DFT results

SnPtO$_4$ (100) (Cmmm, No. 65) (16.3 Å thick film) was studied in HSEsol, where its valence band maximum below the vacuum level equals 8.11 eV.

Nb4TaIr11 (Amm2) (close pair) was studied in r2SCAN, where its density of states within about 0.4 eV of the Fermi energy equals 0.489 states/eV per atom.

Hf$_3$Si$_2$ (100) (P4/mbm, No. 127) (17.4 Å thick film) was studied in PBEsol, where its surface energy per unit area equals 2.58 J/m2.

Within SOGGA11, a neutral tin-on-platinum antisite (next to 3 Lu and 6 Sn) in LuPtSn (P31m, No. 157) (27 atoms/cell) is found to have a density of states within about 0.4 eV of the Fermi energy of 0.309 states/eV per atom.